Calculated properties

Calculations on Ag2AuLa3 (space group P4/mmm, tetragonal) with r²SCAN yield a gold electric field gradient (Vzz) of -3.27 ×10²¹ V/m², an electric field gradient asymmetry η at the gold nucleus of 0.00, an Au NQCC (absolute value) of 43.2 MHz and a highest zero-field quadrupole resonance frequency of the Au nuclei of 21.6 MHz. Calculations on BaCu2InS4 (space group I-42m, tetragonal) with r²SCAN yield a net magnetization of 0.00 Bohr magnetons per atom. Calculations on BeCuGaSe3 (space group Cm, monoclinic) with r²SCAN yield a square root of the per-axis mean-square displacement (MSD) of Cu at 0 K of 0.051 angstrom, a square root of the per-axis mean-square displacement (MSD) of Be at 0 K of 0.070 angstrom, a square root of the per-axis mean-square displacement (MSD) of Ga at 0 K of 0.043 angstrom and a square root of the per-axis mean-square displacement (MSD) of Se at 0 K of 0.041 angstrom. Calculations on Nb on Ti's site in Pb3ZrTi2O9 (space group Pmm2) (in the growth that favours it most) with r²SCAN with HSE06 band edges (remark: further charges may be stable) yield a charge-state +1 formation energy (EF at the VB maximum) of -1.89 eV. Calculations on Pb3BiV3O12 (space group Cc) (on the r2SCAN structure) with G0W0 from r²SCAN, plus r²SCAN's shift by spin-orbit coupling yield a calculated min. direct gap of 4.05 eV. Calculations on As4Co3Mn (space group P2/m, monoclinic) with r²SCAN+SOC yield a MCA constant of 0.26 MJ/m³, a magnetocrystalline anisotropy energy of 0.063 meV per magnetic atom, a magnetic anisotropy field HK of 1.1 T, a κ (magnetic hardness) of 0.99 and a theoretical (BH)_max of 67 kJ/m³. With HSE, we obtain for electron carriers in antiperovskite CSm3Tl a max. power factor/τ (T = 300 K) of 7.3 ×10¹⁰ W/(m K² s), a max. power factor/τ (T = 600 K) of 22 ×10¹⁰ W/(m K² s) and a max. power factor/τ (T = 900 K) of 35 ×10¹⁰ W/(m K² s). With HSE, we obtain for Ba3LiMo2O9 (space group P-3m1, trigonal) a calculated energy band gap of 0.15 eV. With r²SCAN+rVV10, we obtain for a film of P42/mnm MgF2(101) on I41/amd NbBO4(110) an interface dipole Δ of -1.87 eV. With r²SCAN+SOC, we obtain for CrMg2Nb2O8 (space group C2/c, monoclinic) a MCA constant of 0.016 MJ/m³ and a magnetocrystalline anisotropy energy of 0.015 meV per magnetic atom. Calculations on a niobium dopant on a titanium site in ordered PbZr0.75Ti0.25O3 (space group P1, triclinic) (at the allowed chemical potentials that minimize its formation energy) with r²SCAN with HSE06 band edges (remark: further charges may be stable) yield a charge-state +1 formation energy (EF at the VB maximum) of -2.39 eV. With r²SCAN with HSE06 band edges, we obtain for a vanadium dopant on a lanthanum site in AgLaOTe (space group P4/nmm, tetragonal) (remark: further charges may be stable) a classical electron capture barrier for charge state 0 of 0.09 eV. With r²SCAN, we obtain for the 197Au Mössbauer spectrum of La4CoAu (space group C2/c) a Mössbauer quadrupole splitting of gold of 0.52 mm/s, a gold electric field gradient (Vzz) of 4.39 ×10²¹ V/m² and an electric field gradient asymmetry η at the gold nucleus of 0.84. Calculations on Rh2Al8Ge (space group C2/m) with r²SCAN yield a stiffness coefficient c15 of 0.2 GPa. Calculations on Au-197 Moessbauer spectrometry of Au2NiSc3Zn3 (space group P-62m, hexagonal) with r²SCAN yield a Mössbauer quadrupole splitting of gold of 1.42 mm/s, a gold electric field gradient (Vzz) of 13.4 ×10²¹ V/m² and an electric field gradient asymmetry η at the gold nucleus of 0.00. With r²SCAN, we obtain for Ir-193 Moessbauer spectrometry of IrPY (space group I41md, tetragonal) a Mössbauer quadrupole splitting of iridium of 5.45 mm/s, an iridium electric field gradient (Vzz) of 34.5 ×10²¹ V/m² and an electric field gradient asymmetry η at the iridium nucleus of 0.38. As measured, La2O5Si (P21/c) has an optical gap of 4.94 eV (undoped, indirect Tauc plot, diffuse reflectance). Calculations on X1-La2O5Si with GW (G0W0 from r²SCAN) yield a calculated energy band gap of 6.86 eV. Calculations on Ag2S3Si (space group P21/c, monoclinic) with r²SCAN+SOC yield an intrinsic Seebeck coefficient at 900 K with DOS scattering of -998 μV K⁻¹. Calculations on L10-ordered GaMn with r²SCAN+SOC yield a mL(Mn) with spins along the c direction of 0.014 Bohr magnetons and a Mn orbital moment for magnetization along the a axis of 0.010 Bohr magnetons. Calculations on Fm-3m PbS(110) grown on P31c Ge3N4(10-10) with r²SCAN+rVV10 with HSE06 band edges (remark: this method missed its lab check) yield a conduction band discontinuity ΔEc (positive if higher in PbS) of -2.81 eV. Calculations on BCo3LaSi (space group P6/mmm, hexagonal) with r²SCAN+SOC yield a Co orbital moment for magnetization along the a axis of 0.009 Bohr magnetons. Calculations on Ba8InGe2 (space group C2/m) with r²SCAN yield a Ge NQCC (absolute value) of 7.28 MHz and a highest zero-field quadrupole resonance frequency of the Ge nuclei of 1.19 MHz. With r²SCAN, we obtain for Y4Rh3Au (space group P4/mmm) a shear modulus of 26.1 GPa, an elastic modulus (E) of 72.6 GPa and a universal elastic anisotropy index of 0.89. With r²SCAN+rVV10 shifted to the HSE06 gap, we obtain for AuPuRbSe3 (space group Cmcm, orthorhombic) a 589 nm absorption coefficient due to k-conserving transitions of 15 per μm.